Relaxed structures from a DFT study of Ni on Y's site in Y2O3 (Ia-3)

They can include metastable forms and reference structures, such as a clean host or a free molecule. Learned potentials proposed many of the starting structures, and made any amorphous part.

A periodic cell (NiO96Y63, charge -2, net moment 1 μB), relaxed in HSE06:
160
Lattice="0 -10.6089 -10.6089 -10.6089 10.6089 0 10.6089 0 -10.6089" pbc="T T T"
Y 5.298 -5.3 -21.214
O 6.771 -6.686 -20.185
O 9.347 -8.872 -19.652
O 1.542 -1.25 -19.507
Y 7.609 -5.328 -18.573
Y -2.26 0.052 -18.61
Y 5.309 -2.647 -18.219
Y -0.004 2.667 -18.205
O 9.23 -6.318 -17.369
O 3.918 -4.263 -17.418
O 1.403 1.068 -17.38
O 6.347 -6.809 -17.3
O 1.034 -3.836 -17.294
O -1.034 -1.474 -17.285
O 6.788 -3.938 -16.964
O 3.844 -1.38 -16.933
O -1.463 1.384 -16.871
Y 5.312 -10.603 -15.922
Y 7.964 -7.607 -15.907
Y 0.006 -5.314 -15.906
Y 5.296 -5.313 -15.923
Y 2.647 -3.001 -15.934
Y -2.64 -2.283 -15.923
Y 0.014 0.006 -15.92
Y 2.666 2.317 -15.905
O 3.801 -6.691 -14.872
O -1.485 -3.923 -14.868
O 9.107 -3.926 -14.869
O 1.501 -1.386 -14.862
O -3.821 1.386 -14.862
O 3.927 -9.572 -14.451
O 4.256 -3.82 -14.547
O -4.258 -1.485 -14.53
O 6.35 -1.504 -14.537
O 1.059 1.494 -14.522
O -1.04 3.818 -14.523
O 6.672 -6.351 -14.428
O 1.386 -4.255 -14.432
O -1.374 -1.045 -14.414
O 3.932 1.047 -14.41
Y 5.283 -7.962 -13.61
Y 0.002 -2.657 -13.612
Y 3 -5.301 -13.254
Y -3.003 0.001 -13.264
Y 2.304 -0.002 -13.263
Y -2.309 5.301 -13.262
Y -2.279 -5.32 -13.25
Y 7.638 -0.021 -13.229
Y 0.048 -8.017 -12.863
Y 5.299 -2.654 -12.92
Y -5.313 -2.642 -12.892
Y 0.001 2.649 -12.914
O 1.382 -6.271 -12.073
O -3.919 -4.261 -12.095
O 6.683 -4.258 -12.111
O 3.904 -1.055 -12.106
O -6.673 -1.035 -12.087
O -1.38 1.038 -12.101
O 1.382 4.247 -12.108
O 4.29 -6.762 -11.989
O -1.041 -3.811 -11.983
O 1.037 -1.491 -11.989
O -4.255 1.5 -11.994
O 6.331 1.464 -11.999
O 4.261 3.817 -11.987
O -1.044 6.752 -12.004
O 1.739 -9.052 -11.873
O 3.817 -3.916 -11.651
O -3.805 -1.375 -11.652
O 6.746 -1.397 -11.658
O 1.487 1.375 -11.651
O -1.497 3.907 -11.662
O -1.474 -6.686 -11.645
Ni 10.064 -0.585 -11.158
Y 2.667 -7.6 -10.615
Y 0.005 -5.319 -10.595
Y -2.654 -3.006 -10.609
Y -8.004 -2.256 -10.568
Y 2.648 -2.306 -10.609
Y -5.314 0.014 -10.605
Y -0.002 -0.003 -10.612
Y 5.3 -0.003 -10.618
Y -2.654 2.304 -10.611
Y 7.996 2.284 -10.599
Y 2.649 3.002 -10.612
Y -5.291 5.32 -10.603
Y -0.008 5.302 -10.612
Y -2.625 7.637 -10.629
O 1.494 -3.915 -9.552
O -1.49 -1.381 -9.573
O 3.793 1.377 -9.573
O -3.799 3.931 -9.561
O 1.482 6.639 -9.6
O -6.772 1.401 -9.539
O -1.534 9.234 -9.547
O 1.072 -6.774 -9.205
O -4.254 -3.822 -9.225
O -6.274 -1.467 -9.229
O 4.246 -1.499 -9.228
O -1.042 1.487 -9.236
O 1.037 3.796 -9.233
O -4.25 6.81 -9.227
O -1.385 -4.256 -9.11
O 1.375 -1.043 -9.122
O 6.633 1.009 -9.126
O -3.913 1.057 -9.117
O -6.648 4.292 -9.092
O 3.913 4.255 -9.122
O -1.388 6.334 -9.142
Y -0.001 -2.656 -8.307
Y 5.306 2.64 -8.323
Y -5.296 2.663 -8.291
Y 0.007 7.994 -8.313
Y -2.305 -0.001 -7.963
Y 3.002 -0.002 -7.962
Y -2.99 5.319 -7.96
Y 2.287 5.307 -7.971
Y 2.319 -5.297 -7.945
Y -7.605 -0.006 -7.948
Y -0.002 2.649 -7.61
Y -5.286 7.972 -7.608
O -3.917 -1.042 -6.795
O 1.378 1.038 -6.818
O -1.376 4.261 -6.792
O -6.669 6.363 -6.78
O -3.912 9.579 -6.792
O 1.049 -3.801 -6.679
O -1.055 -1.498 -6.707
O -6.317 1.515 -6.652
O 4.255 1.488 -6.697
O -4.245 3.83 -6.672
O -1.499 1.382 -6.366
O 1.489 3.915 -6.356
O 3.819 -1.376 -6.349
O -9.09 3.96 -6.314
O -3.802 6.697 -6.346
Y -2.654 -2.31 -5.312
Y -5.289 0.005 -5.292
Y -0.002 -0.008 -5.313
Y 2.64 2.288 -5.306
Y -2.636 3 -5.288
Y -10.601 5.319 -5.288
Y -5.291 5.316 -5.293
Y -7.958 7.618 -5.292
O 1.465 -1.388 -4.288
O -3.797 1.38 -4.251
O -6.777 3.937 -4.246
O 1.01 1.481 -3.976
O -1.396 -1.047 -3.865
O -1.028 3.81 -3.912
O -6.344 6.805 -3.912
O -3.91 4.262 -3.804
O -9.226 6.36 -3.799
Y -0.019 -2.618 -2.979
Y -5.289 2.647 -2.991
Y 2.296 0.01 -2.623
Y -7.606 5.321 -2.639
O -1.379 1.039 -1.505
O -9.541 9.103 -1.401
O -6.794 6.696 -1.032

A periodic cell (NiO96Y63, charge -2, net moment 1 μB), relaxed in HSE06:
160
Lattice="0 -10.6089 -10.6089 -10.6089 10.6089 0 10.6089 0 -10.6089" pbc="T T T"
O 6.797 -6.688 -20.171
O 9.534 -9.121 -19.819
O 1.386 -1.051 -19.688
Y 7.609 -5.305 -18.566
Y -2.295 -0.002 -18.579
Y 5.304 -2.644 -18.215
Y -0.001 2.648 -18.232
O 9.227 -6.354 -17.408
O 3.922 -4.254 -17.407
O 1.383 1.049 -17.399
O 6.347 -6.795 -17.298
O 1.038 -3.808 -17.287
O -1.033 -1.487 -17.286
O 6.797 -3.922 -16.961
O 3.811 -1.375 -16.946
O -1.483 1.381 -16.948
Y 7.96 -7.608 -15.916
Y 0.001 -5.317 -15.899
Y 5.302 -5.3 -15.917
Y 2.648 -2.999 -15.918
Y -2.643 -2.303 -15.916
Y 0.002 0.004 -15.918
Y 2.651 2.303 -15.917
O 3.811 -6.653 -14.876
O -1.484 -3.911 -14.866
O 9.12 -3.927 -14.884
O 1.492 -1.377 -14.869
O -3.798 1.378 -14.868
O 3.973 -9.449 -14.544
O 4.262 -3.801 -14.539
O -4.237 -1.502 -14.537
O 6.335 -1.491 -14.538
O 1.047 1.489 -14.531
O -1.042 3.807 -14.535
O 6.687 -6.342 -14.437
O 1.384 -4.248 -14.425
O -1.372 -1.037 -14.422
O 3.921 1.041 -14.421
Y 5.311 -7.933 -13.606
Y 0 -2.652 -13.612
Y -2.293 -5.317 -13.255
Y 3.005 -5.299 -13.261
Ni -7.145 -0.001 -13.262
Y -3 0 -13.262
Y 2.304 0 -13.262
Y 7.599 0 -13.262
Y -2.293 5.316 -13.269
Y 0.054 -8.016 -12.905
Y -5.298 -2.677 -12.918
Y 5.305 -2.652 -12.914
Y 0 2.651 -12.912
O 1.395 -6.307 -12.105
O -3.922 -4.268 -12.086
O 6.673 -4.266 -12.111
O 3.921 -1.042 -12.103
O -1.372 1.037 -12.102
O 1.384 4.248 -12.099
O 4.277 -6.773 -11.995
O -1.042 -3.808 -11.989
O 1.047 -1.49 -11.993
O -6.635 -1.16 -11.98
O -4.238 1.501 -11.987
O 6.335 1.49 -11.986
O 4.262 3.8 -11.985
O -1.084 6.748 -12.003
O 3.819 -3.915 -11.651
O -3.798 -1.379 -11.655
O 6.787 -1.387 -11.655
O 1.492 1.376 -11.655
O -1.484 3.91 -11.658
O -1.489 -6.683 -11.64
O 1.317 -9.081 -11.425
Y 2.64 -7.618 -10.616
Y 0.007 -5.313 -10.614
Y 5.305 -5.303 -10.607
Y -2.649 -3.002 -10.608
Y -8.001 -2.314 -10.618
Y 2.651 -2.304 -10.607
Y -5.302 0.009 -10.592
Y 0.002 -0.005 -10.606
Y 5.306 -0.002 -10.61
Y -2.643 2.302 -10.608
Y 7.976 2.295 -10.613
Y 2.647 2.998 -10.605
Y 0.001 5.317 -10.625
Y 5.302 5.299 -10.606
Y -2.638 7.605 -10.621
O 1.494 -3.917 -9.57
O -1.483 -1.382 -9.576
O 3.811 1.375 -9.578
O -3.804 3.925 -9.566
O -6.77 1.391 -9.546
O 1.486 6.663 -9.544
O -1.519 9.211 -9.536
O 1.045 -6.764 -9.209
O -4.262 -3.815 -9.226
O -6.337 -1.473 -9.197
O 4.265 -1.499 -9.238
O -1.033 1.487 -9.238
O 1.038 3.808 -9.236
O -4.249 6.792 -9.233
O -1.381 -4.256 -9.116
O 1.383 -1.049 -9.125
O 6.676 1.035 -9.121
O -3.913 1.052 -9.115
O -6.667 4.269 -9.106
O 3.922 4.254 -9.116
O -1.378 6.337 -9.126
Y -0.001 -2.649 -8.292
Y 5.304 2.643 -8.309
Y -5.298 2.657 -8.302
Y -0.002 7.962 -8.312
Y 2.306 -5.305 -7.957
Y -7.605 0.001 -7.964
Y 3.004 -0.001 -7.951
Y -2.994 5.304 -7.957
Y 2.297 5.304 -7.957
Y -2.295 0.001 -7.944
Y -0.002 2.646 -7.603
Y -5.298 7.951 -7.613
O -3.933 -1.036 -6.794
O 1.386 1.05 -6.836
O -1.378 4.271 -6.789
O -6.667 6.339 -6.809
O -3.913 9.556 -6.8
O 1.045 -3.846 -6.706
O -1.075 -1.489 -6.705
O -6.344 1.499 -6.677
O 4.272 1.472 -6.717
O -4.249 3.817 -6.682
O 3.839 -1.391 -6.369
O -1.519 1.398 -6.379
O 1.486 3.946 -6.371
O -9.115 3.916 -6.345
O -3.804 6.683 -6.349
Y -2.633 -2.296 -5.302
Y -5.303 0.001 -5.305
Y 5.306 -0.009 -5.323
Y 2.608 2.313 -5.297
Y -2.638 3.003 -5.294
Y -10.602 5.313 -5.301
Y -5.304 5.303 -5.308
Y -7.969 7.617 -5.299
Y 0.037 0.025 -5.242
O 1.317 -1.529 -4.49
O -3.822 1.386 -4.26
O -6.79 3.914 -4.264
O 0.903 1.701 -4.088
O -1.084 3.86 -3.912
O -6.332 6.772 -3.92
O -1.413 -1.03 -3.806
O -3.936 4.265 -3.804
O -9.214 6.307 -3.81
Y 0.054 -2.594 -3.01
Y -5.304 2.652 -3.001
Y -7.604 5.299 -2.654
O -1.413 1.03 -1.5
O -9.706 8.908 -1.218
O -6.798 6.653 -1.039
Y 0.037 -0.025 -0.064

A periodic cell (NiO96Y63, charge -3), relaxed in HSE06:
160
Lattice="0 -10.6089 -10.6089 -10.6089 10.6089 0 10.6089 0 -10.6089" pbc="T T T"
O 6.788 -6.68 -20.163
O 9.496 -9.093 -19.798
O 1.379 -1.027 -19.688
Y 7.605 -5.298 -18.567
Y -2.331 0.006 -18.547
Y 5.3 -2.632 -18.237
Y -0.008 2.663 -18.227
O 9.224 -6.344 -17.408
O 3.925 -4.239 -17.417
O 1.383 1.055 -17.409
O 6.339 -6.785 -17.297
O 1.039 -3.798 -17.296
O -1.032 -1.479 -17.284
O 6.798 -3.907 -16.968
O 3.815 -1.369 -16.965
O -1.477 1.39 -16.94
Y 7.948 -7.61 -15.909
Y 0.013 -5.32 -15.899
Y 5.301 -5.287 -15.917
Y 2.649 -2.991 -15.927
Y -2.652 -2.299 -15.919
Y -0.001 0.007 -15.923
Y 2.651 2.296 -15.924
O 3.798 -6.605 -14.878
O -1.478 -3.906 -14.869
O 9.127 -3.92 -14.878
O 1.498 -1.372 -14.875
O -3.773 1.372 -14.861
O 4.021 -9.383 -14.517
O 6.69 -6.324 -14.454
O 4.263 -3.776 -14.541
O -4.211 -1.51 -14.526
O 6.35 -1.491 -14.541
O 1.05 1.491 -14.532
O -1.041 3.81 -14.535
O 1.388 -4.237 -14.431
O -1.361 -1.033 -14.422
O 3.926 1.024 -14.43
Y 5.297 -7.945 -13.616
Y -0.002 -2.649 -13.619
Y -2.309 -5.298 -13.258
Y 3.005 -5.286 -13.259
Y -3.001 -0.003 -13.267
Y 2.303 0 -13.265
Y 7.613 -0.002 -13.261
Y -2.294 5.31 -13.272
Y -5.389 -2.628 -12.969
Y 0.043 -7.997 -12.891
Y 5.311 -2.646 -12.914
Y -0.001 2.653 -12.913
O 1.386 -6.278 -12.1
O -3.929 -4.268 -12.085
O 6.675 -4.261 -12.111
O -6.687 -1.042 -12.101
O 3.924 -1.036 -12.106
O -1.37 1.034 -12.1
O 1.385 4.244 -12.099
O 4.261 -6.764 -11.986
O -1.049 -3.79 -11.991
O 1.05 -1.487 -11.997
O -4.246 1.5 -11.994
O 6.331 1.485 -11.99
O 4.266 3.797 -11.989
O -1.083 6.729 -12.007
O -3.828 -1.373 -11.655
O 6.794 -1.384 -11.659
O 1.493 1.378 -11.658
O -1.485 3.903 -11.659
O -1.502 -6.663 -11.633
O 3.825 -3.903 -11.648
O 1.27 -9.033 -11.374
Y -8.022 -2.271 -10.705
Y -5.356 0.005 -10.665
Y 2.624 -7.589 -10.603
Y -5.307 -5.292 -10.617
Y -0.005 -5.294 -10.607
Y 5.305 -5.302 -10.608
Y -2.675 -2.987 -10.624
Y 2.654 -2.296 -10.606
Y 0.003 -0.002 -10.605
Y 5.307 0.001 -10.607
Y -2.652 2.289 -10.613
Y 7.954 2.314 -10.607
Y 2.653 3.001 -10.607
Y 0.007 5.314 -10.622
Y -2.63 7.609 -10.618
O 1.495 -3.903 -9.562
O -1.485 -1.374 -9.572
O -6.784 1.405 -9.559
O 3.808 1.375 -9.585
O -3.805 3.922 -9.579
O 1.488 6.679 -9.562
O -1.555 9.225 -9.503
O 1.035 -6.734 -9.194
O -4.264 -3.809 -9.228
O -6.355 -1.471 -9.24
O 4.273 -1.503 -9.248
O -1.029 1.49 -9.232
O 1.042 3.808 -9.236
O -4.24 6.789 -9.236
O -1.386 -4.241 -9.112
O 1.383 -1.041 -9.132
O -3.92 1.04 -9.132
O 6.66 1.044 -9.12
O -6.667 4.284 -9.092
O 3.918 4.254 -9.118
O -1.372 6.34 -9.13
Y 0.006 -2.64 -8.285
Y -5.294 2.644 -8.32
Y 5.289 2.642 -8.292
Y 0.004 7.978 -8.325
Y -7.607 0.005 -7.986
Y -2.293 0.007 -7.95
Y -2.981 5.295 -7.965
Y 2.3 5.315 -7.965
Y 2.308 -5.277 -7.935
Y 3.012 -0.003 -7.943
Y 0.027 2.642 -7.588
Y -5.289 7.956 -7.607
O -3.925 -1.035 -6.8
O 1.393 1.03 -6.813
O -1.362 4.265 -6.791
O -6.654 6.337 -6.788
O -3.928 9.547 -6.781
O 1.053 -3.805 -6.678
O -1.051 -1.478 -6.687
O -6.339 1.498 -6.686
O 4.261 1.456 -6.719
O -4.215 3.779 -6.703
O 3.822 -1.411 -6.403
O -1.498 1.388 -6.368
O 1.502 3.95 -6.375
O -3.789 6.663 -6.359
O -9.113 3.925 -6.341
Y 0.014 -5.28 -5.303
Y -2.622 -2.294 -5.301
Y -5.297 -0.001 -5.314
Y -2.617 2.996 -5.29
Y -5.289 5.255 -5.33
Y 0.052 0.046 -5.224
Y 2.645 2.293 -5.235
Y -7.878 7.627 -5.206
Y -5.412 10.572 -5.201
O 1.46 -1.404 -4.325
O -3.811 1.373 -4.263
O -6.787 3.877 -4.269
O 0.854 1.738 -4.095
O -1.085 3.881 -3.906
O -6.252 6.64 -3.928
O -1.383 -1.041 -3.801
O -3.924 4.235 -3.812
O -9.213 6.289 -3.818
Y 0.072 -2.609 -2.965
Y -5.302 2.642 -3.006
Ni -7.841 9.437 -2.97
Y -7.59 5.297 -2.655
O -1.431 1.054 -1.494
O -9.866 8.918 -1.134
O -6.805 6.654 -1.021
Y -0.004 0.021 -0.018
